Calculated properties

r²SCAN gives Ni4 Si4 Y3 (space group Immm) an ε′(633 nm) of -2.6 and an imaginary part of the dielectric constant at a wavelength of 633 nm of 12. r²SCAN gives Al3 Ca3 Cu1 Si2 (space group P-62m) an ε′(633 nm) of -0.25 and an imaginary part of the dielectric constant at a wavelength of 633 nm of 30. r²SCAN+rVV10 gives As2 Au4 Sr3 (space group C2/m) an ε′(633 nm) of 11 and an imaginary part of the dielectric constant at a wavelength of 633 nm of 14. r²SCAN predicts that Au1 Ge6 Ni3 (space group R-3m) has an ε′(633 nm) of -2.8 and an imaginary part of the dielectric constant at a wavelength of 633 nm of 27. r²SCAN gives Nb3N (space group Pnma) an ε′(633 nm) of 2.7 and an imaginary part of the dielectric constant at a wavelength of 633 nm of 30. r²SCAN predicts that Al1 Ir4 Sn3 Y2 (space group P-4m2) has an ε′(633 nm) of 0.51 and an imaginary part of the dielectric constant at a wavelength of 633 nm of 16. r²SCAN gives Ca1 Ir2 Nb1 Ti1 (space group I-4m2) an ε′(633 nm) of 5.3 and an imaginary part of the dielectric constant at a wavelength of 633 nm of 14. r²SCAN+rVV10 gives Ba5 Cl5 Sn1 (space group C2/m) an ε′(633 nm) of 2.5 and an imaginary part of the dielectric constant at a wavelength of 633 nm of 3.8. r²SCAN predicts that Ag6 Ca5 Y1 (space group Cmmm) has an ε′(633 nm) of -5.6 and an imaginary part of the dielectric constant at a wavelength of 633 nm of 10. r²SCAN predicts that Au1 Cu4 Pd7 (space group P-3m1) has an ε′(633 nm) of -9.4 and an imaginary part of the dielectric constant at a wavelength of 633 nm of 18. r²SCAN predicts that Ca4MgSn3 (space group I4/mcm) has an ε′(633 nm) of 12 and an imaginary part of the dielectric constant at a wavelength of 633 nm of 18. r²SCAN predicts that Ga2 Y1 (space group Imma) has an ε′(633 nm) of 6.1 and an imaginary part of the dielectric constant at a wavelength of 633 nm of 21. r²SCAN predicts that CrSi2-type vanadium digermanide has an ε′(633 nm) of 7.9 and an imaginary part of the dielectric constant at a wavelength of 633 nm of 28. r²SCAN predicts that Co1 Pt1 (space group Cmcm) has an ε′(633 nm) of -11 and an imaginary part of the dielectric constant at a wavelength of 633 nm of 32. r²SCAN gives N6 Nb4 Y1 (space group Cmcm) an ε′(633 nm) of -2.7 and an imaginary part of the dielectric constant at a wavelength of 633 nm of 21. r²SCAN gives Bi1 Pt9 Zr2 (space group P4/mmm) an ε′(633 nm) of 12 and an imaginary part of the dielectric constant at a wavelength of 633 nm of 38.